Computed values

Crystal; Symmetry; Case; Functional; Remark; Result
silicon (111) with a full monolayer of OH, one on each top-layer atom; -; etch step (*Si)3Si(OH) + HCl(g) → (*Si)3SiCl + H2O(g) (HCl replacing OH), A_cell = 1.15 nm²; r²SCAN+rVV10; its k-points omit Γ, so the gap may be too wide; "calculated electronic gap of the starting thin slab model, counting surface states 1.30 eV; calculated E_g (thin slab with surface states, after the step, any gaseous product desorbed) 1.31 eV"
Ca-doped wurtzite ZnO with Ca on 25% of cation sites; -; (0001) film, -3% biaxial strain, one Zn36Ca12O48 SQS; r2SCAN; the same calculation in r2SCAN+rVV10 missed its lab check; "optical dielectric constant normal to the c-axis 3.87; out-of-plane optical dielectric constant (parallel to c) 3.98"
α-Al2O3(0001), hydroxylated, 15.3 bridging OH groups/nm²; -; reaction O-H* + SiMe3(OMe) → O-SiMe3* + MeOH (first ligand exchange), in-plane supercell area 1.37 nm²; RPBE//r²SCAN+rVV10; not checked against measurements; "adsorption energy before reaction (negative if bound) 0.20 eV; net reaction energy including product desorption, from separated reactants to separated products 2.19 eV; overall reaction energy at the best site found, separated reactants to separated products 0.81 eV; product-complex energy relative to the separated reactants (products adsorbed, not yet desorbed) 2.17 eV; desorption energy of the gaseous product 0.02 eV"
low-cristobalite SiO2 (101) facet terminated by single silanols at 4.9/nm²; -; B atom (bonded to 3 Cl, and to O of the surface) of intact adsorbed BCl3, adsorbed at a surface density of 0.61 × 10¹⁴ per cm²; r²SCAN ΔSCF on r²SCAN+rVV10 geometries; its lab check passed, but had no case like this; boron 1s ionisation energy referred to the adsorbate-free surface's vacuum level after calibration against a single measured line 198.94 eV
gaseous AsCl2(NHMe); -; name: dichloro(methylamino)arsine; B2GP-PLYP-D3(BJ)//ωB97X-D3(BJ); "not checked against measurements; the ion is at best metastable"; adiabatic ionisation potential (AIP) 8.97 eV
H_i defect in amorphous In-Ga-Zn oxide, cation ratio In:Ga:Zn = 2:1:2; -; 161-atom supercell, sample 4; r2SCAN; "a learned potential made the glass; not checked against measurements"; "mean ΔE over all O sites (reference: most stable form found), charge +1 1.04 eV; σ(E) across all O sites at charge +1 0.42 eV"
added Sn atom in a-Si3N4; -; q = 0, average of the lowest-energy sites of the cells; HSE06 on r²SCAN geometries; "not checked against measurements; a learned potential made the glass; the guest binds to a flaw of the glass in some cells"; insertion energy relative to an isolated Sn atom -1.07 eV
amorphous Ga2O3; -; "O atom (bonded to 3 Ga; 2.63 Å from the defect) at an O vacancy holding one H (charge -1; as H on metal; the missing O was bonded to 3 Ga; nearest metals Ga at 1.7 Å, Ga at 1.9 Å, Ga at 2.2 Å, Ga at 2.7 Å and Ga at 3.2 Å)"; r2SCAN; "not checked against measurements; a learned potential made the glass; metals trap two of the electrons, and in HSE06 such forms are almost never as stable as charge +1; without the cell's charged background, about 0.2 eV higher per unit of positive charge; with the core hole its sign may differ"; "O 1s XPS binding energy shift (initial-state approximation) referenced to the mean of all O sites in the defect-free film -0.21 eV; initial-state ΔBE(O 1s) vs. the same atom without the defect -0.30 eV"
bare cubic TaN(100), distorted; -; H2 adsorbed, 1.54 nm² cell; optB88-vdW//r²SCAN+rVV10; "not checked against measurements; a structure isn't fully relaxed; its electronic state is in doubt; the ideal slab's distortion is peculiar to this cell"; molecular adsorption energy (negative if bound) -0.08 eV
a Si dangling bond (backed by three N) near the interface of Si3N4 on the polar faces of Al0.25Ga0.75N; -; 1.0 Å into the amorphous Si3N4 from interface 2, the N face, (000-1), of Al0.25Ga0.75N against Si3N4, total charge 0, reaction: Si• + HF → Si-F + H; HSE06; "one path at one site in one model; the released atom ends up bonded, not free; the start is hardly a minimum; not checked against measurements"; forward barrier height 0.01 eV
Ni3SrGe2; P63/mmc, hexagonal; single-crystalline, (10-11) top surface, I ∥ [-12-10], specularity parameter p = 0 at all surfaces; r²SCAN + a Boltzmann size-effect model; "not checked against measurements; its bulk resistivity comes from a calculation that missed its lab check"; "thin-film resistivity at 295 K and 5 nm thickness 19.6 μΩ cm; thin-film resistivity at 295 K and 10 nm thickness 14.0 μΩ cm; thin-film resistivity at 295 K and 20 nm thickness 11.0 μΩ cm"
one Pd atom adsorbed on the (0001) face of Ru whose fcc hollows are saturated with H; -; including reactions with the surface; r²SCAN+rVV10; "this method missed its lab check; it reacts with the surface, and a lower structure may well be missing"; single-atom adsorption strength relative to the gas-phase atom (higher = more strongly bound) 3.40 eV
otherwise H-covered Si(001)-2×1, with its top two layers of Ge; -; "reaction Cl* + H* → HCl(g) (recombinative desorption; both atoms leave one Ge atom) with both atoms from the first of two neighbouring top atoms that aren't dimerised (GeH-Cl and GeH-H), 2.36 nm² cell"; HSE06-D3(BJ)//r²SCAN+rVV10; r2SCAN+rVV10 missed its lab check on barriers; "forward activation energy 1.94 eV; reverse activation energy from the adsorbed products 0.77 eV"
F⁻ formation from gaseous WF(OH) by electron-induced ion-pair dissociation, leaving W(OH)⁺; -; -; CCSD(T)//ωB97X-D3(BJ); "not checked against measurements; a ground state's spin is unsure"; 0 K thermochemical threshold energy 10.37 eV
bare Cu(110); -; etch step Cl2(g) → 2 Cl (each on 2 Cu) (Cl2 breaking its Cl-Cl bond), 1.08 nm² cell; r²SCAN+rVV10; "not checked against measurements; no saddle was found"; activation energy from the initial state 0.00 eV
amorphous GaZnO_x (Ga/Zn = 1/1); -; "O atom (bonded to 1 Ga and 3 Zn; to 1 Ga and 2 Zn without the defect; 2.68 Å from the defect) at an O vacancy holding one H (charge -1; as H on metal; the missing O was bonded to 2 Ga and 1 Zn; nearest metals Ga at 1.9 Å, Zn at 1.9 Å, Ga at 2.4 Å, Zn at 3.2 Å and Ga at 3.3 Å)"; r2SCAN; "such values missed their lab check; a learned potential made the glass; metals trap two of the electrons, and in HSE06 such forms are almost never as stable as charge +1"; "electric quadrupole coupling constant C_Q of the O-17 nucleus 2.46 MHz; η (EFG) 0.85"
reaction Ni(dmap)2* + H* → Ni(dmap)* + Hdmap* on Al/Ni-terminated NiAl(110); -; Hdmap: 1-dimethylamino-2-propanol, dmap: 1-dimethylamino-2-propoxide; harmonic transition-state theory on rev-vdW-DF2; "this method missed its lab check on barriers; a lower path, on which other bonds change too, may exist; only an estimate, as no saddle converged"; "200 °C forward rate constant per site at unit coverages, log10(k/s⁻¹) 9.6; 300 °C forward rate constant per site at unit coverages, log10(k/s⁻¹) 10.4; 400 °C forward rate constant per site at unit coverages, log10(k/s⁻¹) 10.9; base-10 logarithm of the per-site reverse rate constant in s⁻¹ at 300 °C and unit coverages 4.8"
MgSiO3 glass; -; reaction Si-O + NH3 → Si-NH2 + H-O of one molecule with one Si-O bond, site selected as typical, Si–O distance 1.63 Å, first shell of 4 O for the attacked Si and 2 Si for the leaving O, Si–O–Si = 125°; r²SCAN on r²SCAN+rVV10 geometries; "not checked against measurements; a learned potential made the glass; other bonds change too; the search is unsure in glasses with a metal"; insertion energy of the intact molecule from the gas phase to a site beside the bond in the empty glass -0.83 eV
Al(CH3CH(CH2)CH3)3F* → Al(CH3CH(CH2)CH3)2F* + CH3CH(CH2)CH3* on the Al-terminated Al3Ti(110) surface; -; -; r²SCAN+rVV10//rev-vdW-DF2; "the same calculation in rev-vdW-DF2 missed its lab check; an earlier saddle may be higher; only an estimate, as no saddle converged"; activation energy (E_a) relative to the adsorbed reactant state 0.50 eV
clean W(100) surface; -; one impact of a neutral 8 eV He atom, θ = 0° from the surface normal, impact parameter b = 0.77 Å (W, top layer) and 1.23 Å (W, depth 1.5 Å), T_slab = 0 K, depth = 0 at the topmost host atom, negative above; r²SCAN molecular dynamics; one trajectory, not a mean; "depth coordinate of the projectile at time 20.1 fs -1.07 angstrom; depth coordinate of the projectile at time 23.9 fs -1.30 angstrom; depth coordinate of the projectile at time 31.1 fs -1.88 angstrom; depth coordinate of the projectile at time 37.9 fs -2.52 angstrom; depth coordinate of the projectile at time 41.3 fs -2.84 angstrom; depth coordinate of the projectile at time 48.1 fs -3.50 angstrom"
acetylacetone (enol) adsorbed on bare Al(111); -; coverage 0.91 per nm², intact; rev-vdW-DF2; the same calculation in r2SCAN+rVV10 missed its lab check; adsorption energy (negative if bound) -1.14 eV
(001)-oriented SrMoO3/P4mm-KNbO3/SrMoO3 heterostructure with MoO2-terminated electrodes under short-circuit boundary conditions; -; t_FE = 17 cation layers, KO-terminated, cubic perovskite SrMoO3 strained to the FE lattice, sharp interfaces, single domain; PBEsol on r²SCAN+rVV10 geometries; "the same calculation in HSE06 missed its lab check; sensitive to the k-mesh; carriers spilled into the film in r2SCAN+rVV10, so barriers and fields reflect a pinned band edge, not the interface"; "electron injection barrier at the electrode from which the polarization points away -0.03 eV; conduction-band offset from the electrode Fermi level (P toward the interface) -0.45 eV; hole Schottky barrier height with polarization pointing away from the interface 1.58 eV; hole Schottky barrier height with polarization pointing toward the interface 1.99 eV"
amorphous mixed oxide of indium, gallium and zinc in the atomic proportions 2:1:3; -; "In atom (neighbours O at 2.09, 2.20, 2.21, 2.21, 2.25 and 2.27 Å; nearest metal Zn at 3.03 Å; 3.64 Å from the defect) at an O vacancy (charge +1; the missing O was bonded to 2 In and 2 Zn; nearest metals Zn at 2.0 Å, In at 2.0 Å, In at 2.4 Å, Zn at 2.8 Å and In at 3.4 Å)"; r2SCAN; "a learned potential made the glass; it may ionize in a larger cell; this form is never the stable one in HSE06"; "site-projected s spin magnetisation (PAW sphere) 0.004 electrons; p-orbital spin population in the atom's PAW sphere 0.000 electrons; d-projected spin population within the atomic PAW sphere 0.000 electrons"
hydroxylated (-111) surface of monoclinic HfO2 with 2.3 terminal OH/nm² and 2.3 bridging OH/nm²; -; band of the antisymmetric deformation of CH3 bonded to Si (6 modes per cell) at the reacting site after the step O-H* + SiMe3Cl → O-SiMe3* + HCl, 1.3 nm² per periodic cell; PBEsol; "not checked against measurements; the product may have lower forms"; integrated IR absorption intensity per cell, polarised along the surface normal 7.2 km/mol
the reaction CH3CHC* → CH2CHC* + H* on Si-terminated HfSi(210) (axes b < c < a); -; -; harmonic transition-state theory on r²SCAN+rVV10//rev-vdW-DF2; the same calculation in rev-vdW-DF2 missed its lab check on barriers; "log₁₀ of the forward rate constant k_f (s⁻¹) at 200 °C 7.3; log₁₀ of the forward rate constant k_f (s⁻¹) at 300 °C 8.1; log₁₀ of the forward rate constant k_f (s⁻¹) at 400 °C 8.8; base-10 logarithm of the per-site reverse rate constant in s⁻¹ at 300 °C and unit coverages 8.6"
SiC; F-43m; in tension along [100], other stresses relaxed; r2SCAN; -; "lateral strain ε_lat normal to the plane containing the load axis and [010] at 1% longitudinal tensile strain -0.2 %; lateral strain ε_lat normal to the plane containing the load axis and [010] at 2.5% longitudinal tensile strain -0.6 %; lateral strain ε_lat normal to the plane containing the load axis and [010] at 5% longitudinal tensile strain -1.0 %; lateral strain ε_lat normal to the plane containing the load axis and [010] at 7.5% longitudinal tensile strain -1.4 %; lateral strain ε_lat normal to the plane containing the load axis and [010] at 10% longitudinal tensile strain -1.7 %; lateral strain ε_lat normal to the plane containing the load axis and [010] at 12.5% longitudinal tensile strain -2.0 %"
bare Ta(110) surface; -; ordered monolayer of the phosphonic acid C12H27O3P (R-PO(OH)2 → RPO3* + H2, R = dodecyl); optB88-vdW on rev-vdW-DF2 geometries; this kind of calculation missed its lab check; coverage Γ of lowest E per molecule (tested at 3.72, 4.35 and 5.21) 3.72 molecules/nm²
m-phase ZrO2 (P21/c) containing gadolinium at 12.5% and tantalum at 12.5% of all cations; -; cell and ions relaxed to zero stress, single Zr24Gd4Ta4O64 SQS cell; r²SCAN+rVV10; -; "O effective coordination number 3.3; average first-shell bond length of O 2.139 angstrom"
amorphous InGaO_x (In/Ga = 1/2); -; "Ga atom (bonded to 5 O; to 4 O without the defect; 3.44 Å from the defect) at an O vacancy holding one H (charge +1; as H on metal; the missing O was bonded to 2 In and 2 Ga; nearest metals Ga at 1.8 Å, Ga at 2.2 Å, In at 2.3 Å, In at 2.7 Å and Ga at 3.5 Å)"; HSE06 on r²SCAN geometries; "such values missed their lab check; a learned potential made the glass; includes a lasting rearrangement of the glass"; nuclear quadrupole coupling constant C_Q of ⁷¹Ga -19.2 MHz
P21/c Hf0.5Zr0.5O2; -; Hf16Zr16O64 SQS supercell, one configuration, matched to the polar phase's (111) plane at +3% biaxial strain, own lowest-energy orientation; LDA; not checked against measurements; "shortest cell edge in the pseudocubic setting 4.926 angstrom; second-longest pseudocubic lattice parameter 5.085 angstrom; length of the longest pseudocubic cell edge 5.303 angstrom"
adsorbed N atoms on the Ru/Si-terminated RuSi(110) facet, CsCl prototype; -; slab cell with a surface area of 0.97 nm²; rev-vdW-DF2; "the surface itself rearranges; lies above a mixture of thinner and denser layers in rev-vdW-DF2"; "work function at a coverage of 10.3 per nm² 6.07 eV; mean atoms-in-molecules (Bader) net charge per adsorbate at 10.3 per square nanometre -1.75 e; work function at a coverage of 13.4 per nm² 6.00 eV; mean atoms-in-molecules (Bader) net charge per adsorbate at 13.4 per square nanometre -1.69 e"
InGaZnO4 in the amorphous phase; -; "O atom (bonded to 2 Ga and 1 Zn; to 1 Ga and 3 Zn without the defect; 3.95 Å from the defect) at an O vacancy (charge +2; the missing O was bonded to 1 In, 1 Ga and 1 Zn; nearest metals In at 2.1 Å, Zn at 2.2 Å, Ga at 2.4 Å, Zn at 2.9 Å and Zn at 3.0 Å)"; r2SCAN; "not checked against measurements; a learned potential made the glass; without the cell's charged background, about 0.2 eV higher per unit of positive charge; with the core hole its sign may differ"; "O 1s XPS binding energy shift (initial-state approximation) referenced to the mean of all O sites in the defect-free film 0.39 eV; initial-state ΔBE(O 1s) vs. the same atom without the defect 0.12 eV"